Relaxed structures from a DFT study of interstitial H near the interface of Al2O3 on As-terminated GaAs(001)

They can include metastable forms and reference structures, such as a clean host or a free molecule. Learned potentials proposed many of the starting structures, and made any amorphous part.

A periodic cell (Al56As56Ga48H5O78, charge -1), relaxed in r2SCAN:
243
Lattice="11.3358 0 0 0 11.3358 0 -0.0883 -0.3394 31.3893" pbc="T T T"
As 9.629 3.469 0.035
As 3.645 3.51 0.238
As 1.121 6.524 0.256
As 7.551 7.315 0.291
As 0.88 0.414 0.37
H 0.048 5.476 0.497
As 10.342 10.027 0.534
As 4.861 10.158 0.728
As 6.576 0.587 0.913
Ga 8.583 5.283 1.4
Ga 11.157 2.531 1.636
Ga 2.705 5.248 1.677
Ga 5.38 2.674 1.754
Ga 0.047 8.076 1.807
Ga 5.902 8.182 1.865
Ga 2.761 11.02 1.889
Ga 8.601 10.937 2.074
As 7.075 3.971 2.994
As 4.243 6.72 3.014
As 9.849 6.683 3.111
As 1.325 3.841 3.153
As 1.429 9.5 3.247
As 4.113 1.184 3.281
As 9.95 1.159 3.299
As 7.161 9.537 3.432
Ga 5.655 5.327 4.496
Ga 8.416 2.568 4.576
Ga 11.276 5.29 4.557
Ga 2.861 8.053 4.57
Ga 5.614 11.049 4.626
Ga 2.648 2.487 4.735
Ga 8.551 8.039 4.718
Ga 0.064 11.041 4.694
As 4.258 9.51 5.929
As 7.05 1.114 6.024
As 4.213 3.945 5.968
As 9.871 3.909 6.026
As 1.401 6.682 5.994
As 7.045 6.664 6.047
As 9.944 9.56 6.029
As 1.506 0.941 6.211
Ga -0.013 2.426 7.383
Ga 5.626 2.553 7.413
Ga -0.009 8.118 7.423
Ga 5.636 8.162 7.435
Ga 8.492 10.983 7.431
Ga 2.816 5.306 7.457
Ga 8.468 5.287 7.469
Ga 3.224 10.56 7.881
As 1.354 3.889 8.845
H 4.204 9.614 8.797
As 9.873 1.087 8.865
As 4.263 1.183 8.894
As 7.042 3.902 8.887
As 4.213 6.746 8.867
As 9.889 6.731 8.851
As 1.297 9.506 8.921
As 7.071 9.579 8.852
Ga 2.785 2.522 10.291
Ga 8.448 2.477 10.298
Ga 5.631 5.345 10.279
Ga 11.29 5.31 10.271
Ga 2.79 8.155 10.305
Ga 8.482 8.157 10.268
Ga 5.652 11.031 10.262
Ga 11.251 10.966 10.284
As 1.383 1.03 11.662
As 4.221 3.946 11.709
As 9.832 3.939 11.701
As 1.378 6.687 11.721
As 7.072 6.74 11.715
As 4.229 9.611 11.685
As 9.851 9.555 11.741
As 7.087 1.058 11.758
Ga 11.245 2.442 12.999
Ga 5.685 2.559 13.094
Ga 11.256 8.073 13.102
Ga 5.668 8.22 13.068
Ga 2.828 11 13.13
Ga 2.787 5.304 13.168
Ga 8.437 5.328 13.223
Ga 8.482 10.979 13.217
As 1.345 3.757 14.44
As 9.948 1.091 14.544
As 4.249 1.189 14.483
As 4.279 6.811 14.5
As 1.369 9.492 14.457
As 7.022 9.538 14.617
As 7.026 3.889 14.681
As 9.894 6.722 14.663
Ga 11.215 5.03 15.904
Ga 2.817 8.175 15.914
Ga 0.106 10.976 15.9
Ga 5.646 11.129 15.903
Ga 2.788 2.49 15.99
Ga 5.475 5.306 16.018
Ga 8.53 2.435 16.078
Ga 8.526 8.221 16.112
As 1.907 6.059 17.017
As 9.575 10.137 17.143
As 3.691 10.195 17.159
As 1.843 0.609 17.405
As 3.691 4.34 17.44
As 7.035 1.016 17.547
As 10.113 3.592 17.512
As 7.04 6.691 17.504
H 5.938 2.101 17.733
H 1.42 6.277 18.439
Al 8.695 5.223 18.588
Al 10.044 9.847 19.406
Al 4.245 10.271 19.499
O 9.738 6.126 19.689
Al 6.403 7.404 19.72
O 10.91 8.338 19.963
O 5.077 8.746 20.023
O 5.307 0.3 20.092
O 8.418 10.146 20.121
O 8.182 4.358 20.16
O 2.244 7.509 20.233
O 2.581 10.323 20.184
Al 7.274 0.143 20.26
O 2.728 2.004 20.263
Al 1.48 0.584 20.393
O 5.479 3.259 20.419
Al 1.199 9.087 20.393
O 0.065 10.664 20.41
O 5.134 6.269 20.452
O 8.259 1.619 20.557
Al 4.443 1.806 20.569
O 0.26 1.976 20.601
O 0.357 4.644 20.62
Al 3.95 7.565 20.706
Al 7.245 3.082 20.812
O 2.844 4.697 20.806
Al 1.549 5.926 20.772
O 7.752 7.759 20.791
Al 1.535 3.281 20.936
Al 9.889 4.771 20.92
Al 9.599 7.434 20.918
Al 4.595 4.71 21.129
Al 9.986 1.675 21.279
Al 7.879 9.259 21.851
O 9.699 3.283 22.066
O 9.612 8.919 22.149
O 7.207 10.94 22.107
O 9.745 6.069 22.172
O 1.071 9.068 22.17
O 1.771 0.633 22.277
O 4.4 1.711 22.342
O 3.772 7.728 22.441
Al 10.941 10.141 22.381
O 10.146 0.42 22.493
O 1.33 6.38 22.499
O 7.012 2.919 22.591
O 4.853 4.547 22.846
O 1.483 3.456 22.884
O 4.148 10.257 22.948
Al 3.402 0.402 23.013
Al 2.077 7.922 23.016
O 6.688 8.542 23.16
Al 4.946 8.823 23.263
Al 5.45 2.615 23.443
Al 8.573 3.076 23.415
Al 1.346 1.81 23.569
Al 7.517 0.239 23.74
Al 1.313 5.073 23.696
Al 9.543 5.949 23.897
O 8.639 1.562 24.23
O 11.213 10.349 24.186
O 6.018 0.952 24.362
O 8.497 4.525 24.363
Al 10.051 0.425 24.535
O 2.746 1.142 24.492
O 8.755 7.407 24.45
O -0.033 1.816 24.609
Al 4.606 5.073 24.581
O 11.106 5.387 24.646
O 2.764 5.621 24.58
O 8.66 10.428 24.552
O 2.064 8.494 24.67
Al 6.746 7.68 24.811
O 4.948 3.333 24.941
O 4.933 8.251 24.933
O 6.292 5.947 25.012
Al 9.121 8.903 25.334
Al 0.785 9.534 25.397
Al 7.506 4.908 25.835
Al 3.492 9.017 25.804
O 4.261 10.608 25.946
Al 5.621 0.38 25.998
Al 2.864 0.563 26.184
O 7.573 8.538 26.253
O 10.732 8.76 26.283
Al -0.018 1.999 26.395
Al 2.739 6.045 26.375
O 1.92 10.363 26.388
O 10.305 0.523 26.495
O 4.161 5.059 26.476
Al 10.829 5.14 26.488
O 8.994 5.644 26.6
Al 4.733 3.401 26.72
O 4.467 1.53 26.831
O 1.714 1.893 26.806
O 7 0.076 26.928
O 10.611 3.483 26.949
O 6.561 3.843 26.95
O 1.146 5.625 26.958
O 3.174 7.696 26.96
Al 7.708 8.416 27.981
Al 11.117 8.694 28.107
Al 10.332 0.321 28.27
O 3.758 3.171 28.406
Al 8.837 5.68 28.382
O 7.414 6.749 28.468
Al 6.947 0.149 28.648
Al 1.735 2.378 28.555
O 10.556 5.534 28.646
O 9.404 8.61 28.607
Al 4.448 1.414 28.749
O 11.207 1.784 28.699
Al 6.82 3.587 28.728
O 1.048 7.635 28.675
O 0.201 10.351 28.651
Al 2.97 7.722 28.755
O 8.488 4.042 28.864
Al 1.052 5.755 28.912
O 5.144 -0.224 28.985
O 2.664 0.899 29.044
O 6.242 1.947 28.981
O 8.807 0.017 29.108
Al 10.543 3.547 29.07
O 1.065 3.908 29.133
O 2.92 5.91 29.062
O 7.105 9.546 29.214
O 4.847 7.803 29.278
O 5.667 4.873 29.38
O 2.95 9.444 29.361
Al 3.91 4.501 29.628
Al 1.755 10.757 29.555
Al 6.11 6.582 29.733
Al 4.767 9.561 29.734
Al 8.796 9.73 29.963
H 6.86 0.419 30.841

A periodic cell (Al56As56Ga48H5O78, charge -1), relaxed in r2SCAN:
243
Lattice="11.3358 0 0 0 11.3358 0 -0.0883 -0.3394 31.3893" pbc="T T T"
As 9.619 3.48 0.018
As 1.091 6.52 0.238
As 3.631 3.522 0.253
As 7.539 7.323 0.29
As 0.867 0.416 0.371
H 0.02 5.468 0.475
As 10.319 10.026 0.542
As 4.835 10.178 0.718
As 6.547 0.603 0.891
Ga 8.571 5.286 1.391
Ga 11.147 2.537 1.611
Ga 2.68 5.272 1.669
Ga 5.37 2.685 1.765
Ga 0.03 8.066 1.795
Ga 5.881 8.209 1.845
Ga 2.74 11.032 1.891
Ga 8.542 10.94 2.041
As 7.062 3.995 2.992
As 4.208 6.786 2.981
As 1.304 3.855 3.142
As 9.831 6.685 3.113
As 9.873 1.179 3.239
As 1.417 9.488 3.235
As 4.115 1.173 3.291
As 7.13 9.543 3.439
Ga 5.618 5.391 4.431
Ga 8.388 2.579 4.583
Ga 11.259 5.298 4.561
Ga 2.858 8.081 4.609
Ga 11.263 10.987 4.563
Ga 2.696 2.553 4.703
Ga 8.535 8.048 4.721
Ga 5.597 11.039 4.675
As 4.244 4.022 5.919
As 1.298 1.02 6
As 7.053 1.107 6.044
As 9.847 3.92 6.033
As 1.391 6.685 5.998
As 7.017 6.675 6.035
As 4.224 9.539 6.045
As 9.929 9.55 6.046
Ga 11.289 2.477 7.447
Ga 5.626 2.577 7.383
Ga 0.013 8.129 7.442
Ga 2.752 10.952 7.419
Ga 2.799 5.292 7.454
Ga 8.44 5.295 7.482
Ga 5.658 8.137 7.471
Ga 8.483 10.973 7.456
As 3.571 1.71 8.222
As 9.874 6.753 8.85
As 9.888 1.057 8.889
As 1.316 3.94 8.89
As 7.044 3.87 8.907
As 4.218 6.728 8.88
As 1.407 9.524 8.891
As 7.099 9.531 8.89
H 4.989 0.573 9.472
Ga 2.766 2.526 10.31
Ga 8.468 2.454 10.333
Ga 5.646 5.324 10.299
Ga 11.247 5.344 10.272
Ga 2.829 8.137 10.335
Ga 8.496 8.13 10.296
Ga -0.028 10.936 10.287
Ga 5.785 10.949 10.381
As 1.408 1.006 11.685
As 4.252 3.906 11.721
As 9.848 3.932 11.725
As 1.388 6.684 11.719
As 7.093 6.708 11.739
As 9.888 9.535 11.746
As 4.276 9.564 11.721
As 7.162 1.026 11.832
Ga 11.267 2.425 13.014
Ga 5.719 2.528 13.121
Ga 11.283 8.064 13.121
Ga 5.693 8.173 13.104
Ga 2.861 10.972 13.141
Ga 2.814 5.285 13.163
Ga 8.454 5.299 13.253
Ga 8.552 10.955 13.265
As 1.37 3.746 14.446
As 4.274 1.163 14.499
As 4.296 6.774 14.527
As 1.398 9.475 14.477
As 9.997 1.077 14.585
As 7.054 9.512 14.63
As 7.046 3.864 14.712
As 9.918 6.705 14.677
Ga 11.238 5.013 15.916
Ga 2.84 8.151 15.934
Ga 0.145 10.957 15.929
Ga 5.675 11.102 15.916
Ga 2.811 2.471 15.999
Ga 5.488 5.274 16.047
Ga 8.555 2.413 16.104
Ga 8.548 8.199 16.129
As 1.927 6.034 17.038
As 9.598 10.121 17.15
As 3.719 10.17 17.173
As 1.877 0.589 17.424
As 10.133 3.584 17.53
As 3.704 4.31 17.466
As 7.049 6.678 17.516
As 7.057 0.991 17.562
H 5.96 2.075 17.748
H 1.428 6.246 18.457
Al 8.705 5.213 18.596
Al 10.053 9.835 19.415
Al 4.255 10.258 19.514
O 9.745 6.118 19.697
Al 6.411 7.392 19.731
O 10.919 8.326 19.974
O 5.087 8.735 20.04
O 5.312 0.291 20.098
O 8.426 10.134 20.127
O 8.187 4.349 20.166
O 2.252 7.501 20.239
O 2.59 10.312 20.194
Al 7.283 0.133 20.258
O 2.732 1.997 20.27
Al 1.487 0.575 20.395
O 5.484 3.248 20.422
Al 1.207 9.077 20.402
O 0.073 10.654 20.416
O 5.139 6.257 20.457
O 8.265 1.609 20.561
Al 4.447 1.796 20.573
O 0.264 1.966 20.603
O 0.36 4.633 20.626
Al 3.956 7.553 20.715
Al 7.249 3.071 20.815
O 2.847 4.689 20.811
Al 1.552 5.918 20.773
O 7.76 7.748 20.801
Al 1.538 3.272 20.941
Al 9.893 4.762 20.927
Al 9.606 7.424 20.928
Al 4.597 4.698 21.129
Al 9.992 1.666 21.282
Al 7.885 9.25 21.856
O 9.704 3.273 22.071
O 7.212 10.931 22.109
O 9.749 6.058 22.179
O 9.618 8.91 22.157
O 1.077 9.06 22.178
O 1.771 0.624 22.28
O 4.401 1.703 22.345
O 3.775 7.716 22.45
Al 10.948 10.134 22.385
O 10.15 0.412 22.497
O 1.329 6.371 22.5
O 7.014 2.908 22.593
O 4.855 4.535 22.847
O 1.483 3.447 22.889
O 4.149 10.249 22.949
Al 3.402 0.393 23.015
Al 2.079 7.91 23.022
O 6.689 8.534 23.163
Al 4.948 8.816 23.266
Al 5.451 2.608 23.444
Al 8.575 3.066 23.417
Al 1.344 1.801 23.572
Al 7.517 0.231 23.742
Al 1.31 5.064 23.698
Al 9.541 5.939 23.903
O 8.64 1.553 24.233
O 11.216 10.343 24.19
O 6.018 0.945 24.363
O 8.493 4.515 24.363
Al 10.051 0.416 24.537
O 2.744 1.133 24.494
O 8.753 7.398 24.452
O -0.033 1.809 24.614
Al 4.604 5.065 24.579
O 2.763 5.616 24.579
O 8.661 10.42 24.553
O 11.105 5.38 24.652
O 2.065 8.485 24.676
Al 6.746 7.671 24.812
O 4.943 3.325 24.942
O 4.934 8.246 24.937
O 6.288 5.939 25.01
Al 9.12 8.895 25.333
Al 0.785 9.525 25.401
Al 7.5 4.899 25.832
Al 3.493 9.01 25.806
O 4.258 10.602 25.947
Al 5.618 0.374 25.998
Al 2.86 0.555 26.185
O 7.57 8.533 26.253
O 10.73 8.752 26.285
Al -0.021 1.991 26.399
Al 2.738 6.04 26.373
O 1.917 10.356 26.394
O 10.302 0.515 26.498
O 4.158 5.051 26.476
Al 10.825 5.136 26.495
O 8.986 5.638 26.595
Al 4.728 3.394 26.719
O 4.462 1.525 26.832
O 1.712 1.886 26.808
O 6.998 0.071 26.927
O 6.555 3.836 26.949
O 10.606 3.476 26.952
O 1.148 5.616 26.957
O 3.174 7.688 26.962
Al 7.702 8.412 27.98
Al 11.111 8.688 28.107
Al 10.326 0.314 28.272
O 3.751 3.164 28.411
Al 8.829 5.677 28.376
O 7.407 6.745 28.468
Al 6.942 0.142 28.646
Al 1.734 2.374 28.556
O 10.552 5.533 28.628
O 9.398 8.605 28.608
Al 4.443 1.408 28.745
O 11.204 1.777 28.697
Al 6.814 3.582 28.727
O 1.044 7.629 28.671
O 0.194 10.344 28.655
Al 2.963 7.717 28.756
O 8.482 4.04 28.858
Al 1.049 5.749 28.908
O 5.137 -0.23 28.976
O 6.234 1.942 28.98
O 8.801 0.011 29.11
O 2.66 0.895 29.051
Al 10.538 3.541 29.058
O 1.058 3.904 29.131
O 2.915 5.905 29.067
O 7.097 9.542 29.212
O 4.839 7.8 29.278
O 5.662 4.868 29.381
O 2.94 9.439 29.359
Al 3.906 4.496 29.632
Al 1.747 10.754 29.556
Al 6.102 6.579 29.732
Al 4.755 9.558 29.728
Al 8.786 9.722 29.965
H 6.833 0.448 30.823

A periodic cell (Al56As56Ga48H5O78, net moment 1 μB), relaxed in r2SCAN:
243
Lattice="11.3358 0 0 0 11.3358 0 -0.0883 -0.3394 31.3893" pbc="T T T"
As 9.624 3.47 0.046
As 3.633 3.527 0.267
As 1.115 6.53 0.265
As 7.536 7.306 0.312
As 0.867 0.402 0.379
H 0.048 5.474 0.503
As 10.32 10.021 0.554
As 4.851 10.153 0.736
As 6.559 0.587 0.919
Ga 8.571 5.278 1.402
Ga 11.154 2.52 1.628
Ga 2.697 5.271 1.691
Ga 5.373 2.675 1.757
Ga 0.032 8.065 1.812
Ga 5.891 8.178 1.876
Ga 2.75 11.019 1.887
Ga 8.568 10.937 2.081
As 7.068 3.967 3.006
As 4.229 6.741 3.045
As 9.835 6.677 3.124
As 1.308 3.851 3.155
As 1.436 9.483 3.249
As 4.117 1.164 3.287
As 9.926 1.161 3.296
As 7.136 9.535 3.454
Ga 5.642 5.327 4.49
Ga 8.399 2.565 4.588
Ga 11.263 5.292 4.566
Ga 2.861 8.069 4.619
Ga -0.007 10.967 4.628
Ga 2.704 2.547 4.685
Ga 8.544 8.042 4.721
Ga 5.599 11.037 4.668
As 7.037 1.115 6.042
As 9.845 3.921 6.037
As 4.216 3.961 5.992
As 1.386 6.683 6.004
As 7.023 6.671 6.042
As 4.208 9.556 6.04
As 1.355 1.058 6.075
As 9.934 9.547 6.056
Ga 5.598 2.53 7.437
Ga 0.008 8.122 7.444
Ga 5.631 8.13 7.441
Ga 8.467 10.978 7.44
Ga 11.251 2.474 7.461
Ga 2.8 5.319 7.46
Ga 8.443 5.297 7.488
Ga 2.77 10.957 7.464
As 4.157 1.111 8.836
As 7.083 9.512 8.846
As 9.859 1.058 8.891
As 1.364 3.892 8.86
As 7.025 3.892 8.899
As 4.208 6.749 8.879
As 9.898 6.729 8.855
As 1.381 9.535 8.887
H 6.628 0.88 9.12
Ga 5.764 11.101 10.205
Ga 2.773 2.503 10.309
Ga 8.448 2.48 10.322
Ga 5.638 5.349 10.294
Ga 11.299 5.32 10.281
Ga 8.495 8.124 10.292
Ga 2.826 8.175 10.322
Ga 11.286 10.951 10.285
As 4.28 9.662 11.638
As 1.375 1.032 11.677
As 4.223 3.941 11.698
As 9.843 3.953 11.708
As 1.391 6.718 11.706
As 7.077 6.733 11.73
As 9.861 9.555 11.732
As 7.107 1.082 11.818
Ga 11.245 2.455 13.012
Ga 5.677 2.583 13.124
Ga 11.265 8.089 13.108
Ga 5.684 8.243 13.054
Ga 2.85 11.012 13.116
Ga 2.8 5.319 13.158
Ga 8.45 5.333 13.24
Ga 8.506 10.967 13.242
As 1.356 3.774 14.431
As 1.393 9.504 14.441
As 4.254 1.194 14.487
As 4.293 6.83 14.481
As 9.96 1.096 14.553
As 7.032 9.537 14.623
As 7.037 3.902 14.691
As 9.907 6.734 14.664
Ga 11.226 5.041 15.902
Ga 2.831 8.186 15.907
Ga 0.127 10.979 15.9
Ga 5.659 11.138 15.905
Ga 2.794 2.503 15.99
Ga 5.487 5.331 16.016
Ga 8.533 2.435 16.086
Ga 8.539 8.224 16.126
As 1.916 6.077 17
As 9.594 10.143 17.14
As 3.705 10.201 17.155
As 1.857 0.616 17.399
As 3.699 4.359 17.429
As 7.039 1.025 17.545
As 10.129 3.595 17.502
As 7.051 6.693 17.506
H 5.943 2.111 17.719
H 1.436 6.316 18.417
Al 8.702 5.214 18.589
Al 10.044 9.842 19.411
Al 4.247 10.262 19.502
O 9.742 6.116 19.689
Al 6.403 7.396 19.725
O 10.908 8.331 19.96
O 5.075 8.734 20.021
O 5.313 0.29 20.093
O 8.415 10.135 20.118
O 8.188 4.343 20.152
O 2.243 7.496 20.233
O 2.58 10.313 20.177
Al 7.274 0.129 20.281
O 2.73 1.991 20.263
Al 1.482 0.573 20.405
O 5.48 3.249 20.419
Al 1.198 9.076 20.393
O 0.067 10.656 20.411
O 5.136 6.258 20.452
O 8.259 1.605 20.559
Al 4.446 1.795 20.573
O 0.262 1.965 20.603
O 0.36 4.633 20.618
Al 3.949 7.553 20.707
Al 7.247 3.071 20.812
O 2.847 4.686 20.805
Al 1.551 5.914 20.78
O 7.753 7.747 20.794
Al 1.538 3.27 20.936
Al 9.892 4.76 20.921
Al 9.601 7.424 20.918
Al 4.597 4.699 21.131
Al 9.988 1.664 21.282
Al 7.88 9.241 21.86
O 9.699 3.272 22.066
O 7.21 10.924 22.114
O 9.746 6.058 22.172
O 9.614 8.907 22.151
O 1.072 9.058 22.17
O 1.775 0.62 22.28
O 4.401 1.7 22.345
O 3.772 7.716 22.442
Al 10.943 10.129 22.385
O 10.148 0.408 22.496
O 1.33 6.37 22.503
O 7.013 2.909 22.59
O 4.853 4.533 22.849
O 1.486 3.444 22.883
O 4.152 10.244 22.948
Al 3.407 0.39 23.018
Al 2.078 7.912 23.019
O 6.689 8.526 23.165
Al 4.947 8.809 23.266
Al 5.451 2.608 23.443
Al 8.573 3.064 23.416
Al 1.348 1.8 23.568
Al 7.516 0.227 23.747
Al 1.315 5.06 23.696
Al 9.541 5.938 23.896
O 8.64 1.551 24.232
O 11.215 10.339 24.19
O 6.017 0.94 24.364
O 8.497 4.513 24.366
Al 10.052 0.413 24.533
O 2.745 1.131 24.496
O 8.755 7.393 24.456
O -0.031 1.808 24.608
Al 4.606 5.061 24.584
O 11.105 5.371 24.645
O 2.764 5.608 24.583
O 8.661 10.416 24.558
O 2.066 8.484 24.675
Al 6.746 7.666 24.817
O 4.952 3.322 24.946
O 4.933 8.238 24.937
O 6.291 5.933 25.019
Al 9.12 8.891 25.338
Al 0.785 9.523 25.4
Al 7.505 4.893 25.836
Al 3.494 9.001 25.807
O 4.256 10.595 25.949
Al 5.617 0.367 25.998
Al 2.86 0.548 26.185
O 7.574 8.522 26.262
O 10.732 8.75 26.288
Al -0.014 1.99 26.389
Al 2.736 6.034 26.374
O 1.915 10.351 26.4
O 10.308 0.518 26.501
O 4.155 5.043 26.484
Al 10.827 5.124 26.479
O 8.996 5.626 26.606
Al 4.733 3.388 26.723
O 4.464 1.517 26.836
O 1.712 1.877 26.817
O 6.995 0.06 26.93
O 10.618 3.471 26.961
O 6.561 3.832 26.958
O 1.142 5.614 26.961
O 3.173 7.682 26.966
Al 7.71 8.402 27.988
Al 11.118 8.684 28.107
Al 10.332 0.317 28.272
O 3.76 3.155 28.42
Al 8.838 5.661 28.386
O 7.421 6.736 28.488
Al 6.945 0.137 28.647
Al 1.73 2.364 28.564
O 9.407 8.602 28.616
Al 4.447 1.399 28.746
O 11.206 1.774 28.724
Al 6.82 3.571 28.732
O 10.554 5.518 28.666
O 1.045 7.622 28.68
O 0.195 10.341 28.662
Al 2.966 7.709 28.76
O 8.49 4.023 28.873
Al 1.05 5.741 28.902
O 5.143 -0.238 28.992
O 6.24 1.931 28.99
O 8.806 0.014 29.113
O 2.663 0.89 29.065
Al 10.544 3.538 29.068
O 1.067 3.899 29.144
O 2.915 5.899 29.074
O 7.109 9.535 29.224
O 4.846 7.791 29.288
O 5.667 4.858 29.392
O 2.946 9.431 29.372
Al 3.909 4.49 29.632
Al 1.752 10.745 29.554
Al 6.108 6.569 29.74
Al 4.762 9.548 29.736
Al 8.802 9.728 29.957
H 6.851 0.415 30.852

A periodic cell (Al56As56Ga48H5O78, net moment 1 μB), relaxed in r2SCAN:
243
Lattice="11.3358 0 0 0 11.3358 0 -0.0883 -0.3394 31.3893" pbc="T T T"
As 9.618 3.487 0.032
As 3.626 3.54 0.263
As 1.101 6.54 0.252
As 7.534 7.325 0.3
As 0.86 0.416 0.371
H 0.035 5.484 0.494
As 10.312 10.033 0.546
As 4.84 10.179 0.722
As 6.553 0.612 0.898
Ga 8.569 5.297 1.389
Ga 11.151 2.536 1.607
Ga 5.371 2.695 1.75
Ga 2.688 5.29 1.675
Ga 0.026 8.079 1.8
Ga 5.882 8.209 1.85
Ga 2.741 11.034 1.877
Ga 8.55 10.955 2.052
As 7.062 3.995 2.995
As 4.216 6.783 3.01
As 1.3 3.87 3.139
As 9.828 6.695 3.117
As 1.424 9.5 3.24
As 4.114 1.179 3.277
As 9.898 1.182 3.261
As 7.13 9.554 3.44
Ga 5.635 5.386 4.447
Ga 8.393 2.586 4.571
Ga 11.258 5.309 4.554
Ga 2.857 8.091 4.608
Ga 11.286 10.986 4.584
Ga 2.696 2.562 4.665
Ga 8.534 8.06 4.713
Ga 5.593 11.052 4.657
As 4.208 4.026 5.929
As 1.308 1.07 6.017
As 7.038 1.127 6.031
As 9.837 3.937 6.025
As 1.382 6.703 5.993
As 7.014 6.695 6.039
As 4.212 9.57 6.039
As 9.923 9.564 6.05
Ga 5.621 2.63 7.338
Ga 11.25 2.492 7.441
Ga 2.796 5.337 7.448
Ga 0.007 8.139 7.439
Ga 2.712 10.968 7.391
Ga 8.476 11.001 7.443
Ga 8.439 5.312 7.478
Ga 5.637 8.155 7.461
As 3.924 1.389 8.55
As 1.333 3.931 8.848
As 9.901 6.735 8.848
As 9.88 1.063 8.886
As 7.03 3.889 8.893
As 4.219 6.746 8.878
As 1.397 9.542 8.885
As 7.123 9.516 8.867
H 4.988 0.474 9.485
Ga 8.461 2.469 10.311
Ga 2.726 2.559 10.301
Ga 5.645 5.341 10.297
Ga 11.273 5.325 10.277
Ga 2.819 8.143 10.321
Ga 8.518 8.113 10.292
Ga 11.295 10.942 10.288
Ga 5.888 10.822 10.496
As 1.4 1.016 11.671
As 4.238 3.92 11.697
As 9.844 3.932 11.712
As 1.39 6.691 11.712
As 7.093 6.716 11.733
As 4.25 9.546 11.745
As 9.882 9.54 11.741
As 7.168 1.056 11.835
Ga 11.259 2.43 13.012
Ga 5.693 2.543 13.117
Ga 11.277 8.067 13.118
Ga 5.696 8.164 13.119
Ga 2.849 10.993 13.148
Ga 2.81 5.293 13.163
Ga 8.454 5.307 13.248
Ga 8.553 10.954 13.272
As 1.364 3.752 14.435
As 4.268 1.171 14.495
As 4.296 6.77 14.528
As 1.395 9.478 14.466
As 9.998 1.079 14.58
As 7.052 9.518 14.63
As 7.04 3.871 14.694
As 9.913 6.71 14.669
Ga 11.234 5.019 15.909
Ga 2.84 8.158 15.929
Ga 0.143 10.955 15.928
Ga 5.674 11.113 15.914
Ga 2.801 2.478 15.996
Ga 8.546 2.415 16.093
Ga 5.49 5.276 16.051
Ga 8.547 8.201 16.134
As 1.922 6.044 17.022
As 9.595 10.125 17.146
As 3.72 10.176 17.165
As 1.877 0.592 17.411
As 7.047 1.01 17.549
As 10.13 3.583 17.511
As 3.695 4.315 17.46
As 7.049 6.677 17.511
H 5.95 2.097 17.715
H 1.425 6.27 18.437
Al 8.704 5.208 18.593
Al 10.047 9.836 19.417
Al 4.253 10.256 19.513
O 9.745 6.113 19.69
Al 6.405 7.39 19.73
O 10.912 8.326 19.964
O 5.081 8.73 20.031
O 5.316 0.288 20.095
O 8.417 10.132 20.122
O 8.189 4.34 20.155
O 2.246 7.494 20.233
O 2.585 10.309 20.183
Al 7.276 0.126 20.283
O 2.73 1.988 20.264
Al 1.484 0.57 20.407
O 5.481 3.246 20.418
Al 1.201 9.073 20.397
O 0.07 10.652 20.412
O 5.135 6.253 20.452
O 8.26 1.603 20.559
Al 4.446 1.793 20.573
O 0.263 1.962 20.602
O 0.359 4.63 20.619
Al 3.95 7.549 20.71
Al 7.247 3.068 20.812
O 2.846 4.684 20.806
Al 1.551 5.913 20.777
O 7.757 7.743 20.795
Al 1.538 3.267 20.937
Al 9.893 4.758 20.924
Al 9.604 7.42 20.921
Al 4.596 4.695 21.13
Al 9.989 1.662 21.282
Al 7.881 9.24 21.861
O 9.7 3.269 22.067
O 7.21 10.922 22.114
O 9.746 6.055 22.173
O 9.616 8.905 22.151
O 1.074 9.056 22.173
O 1.774 0.618 22.281
O 4.399 1.701 22.344
O 3.771 7.713 22.445
Al 10.944 10.127 22.387
O 10.148 0.406 22.495
O 1.328 6.369 22.5
O 7.012 2.908 22.59
O 4.853 4.531 22.847
O 1.484 3.443 22.883
O 4.152 10.245 22.943
Al 3.406 0.39 23.019
Al 2.077 7.909 23.021
O 6.687 8.526 23.162
Al 4.946 8.811 23.264
Al 5.449 2.609 23.442
Al 8.572 3.063 23.416
Al 1.346 1.799 23.568
Al 7.514 0.227 23.747
Al 1.312 5.059 23.694
Al 9.539 5.937 23.897
O 8.638 1.55 24.231
O 11.214 10.339 24.19
O 6.014 0.942 24.361
O 8.494 4.512 24.364
Al 10.05 0.413 24.533
O 2.743 1.131 24.495
O 8.753 7.394 24.452
O -0.034 1.808 24.607
Al 4.604 5.062 24.581
O 11.104 5.372 24.644
O 2.762 5.612 24.578
O 8.66 10.416 24.555
O 2.065 8.485 24.675
Al 6.744 7.667 24.813
O 4.947 3.324 24.943
O 4.932 8.241 24.935
O 6.287 5.935 25.013
Al 9.119 8.891 25.335
Al 0.784 9.523 25.401
Al 7.501 4.895 25.832
Al 3.493 9.004 25.805
O 4.253 10.598 25.946
Al 5.613 0.371 25.995
Al 2.856 0.551 26.184
O 7.57 8.525 26.256
O 10.729 8.751 26.286
Al -0.02 1.992 26.389
Al 2.734 6.038 26.37
O 1.912 10.354 26.4
O 10.302 0.519 26.499
O 4.152 5.047 26.48
Al 10.824 5.129 26.479
O 8.991 5.631 26.599
Al 4.729 3.391 26.719
O 4.459 1.521 26.832
O 1.708 1.881 26.814
O 6.993 0.065 26.924
O 10.613 3.474 26.958
O 6.555 3.835 26.953
O 1.141 5.617 26.956
O 3.171 7.685 26.963
Al 7.704 8.408 27.982
Al 11.112 8.688 28.105
Al 10.326 0.32 28.271
O 3.756 3.16 28.416
Al 8.833 5.668 28.378
O 7.414 6.741 28.479
Al 6.941 0.142 28.641
Al 1.725 2.37 28.56
O 9.399 8.606 28.612
Al 4.442 1.405 28.741
O 11.201 1.778 28.718
Al 6.815 3.578 28.727
O 10.55 5.525 28.652
O 1.041 7.627 28.674
O 0.19 10.345 28.66
Al 2.96 7.714 28.756
O 8.484 4.031 28.864
Al 1.046 5.747 28.897
O 5.138 -0.232 28.981
O 6.235 1.938 28.983
O 8.799 0.016 29.111
O 2.659 0.897 29.061
Al 10.539 3.544 29.058
O 1.061 3.904 29.138
O 2.911 5.905 29.072
O 7.099 9.54 29.217
O 4.84 7.797 29.283
O 5.663 4.865 29.388
O 2.94 9.437 29.365
Al 1.747 10.752 29.549
Al 3.905 4.497 29.627
Al 6.103 6.576 29.733
Al 4.756 9.555 29.726
Al 8.79 9.728 29.956
H 6.845 0.455 30.833
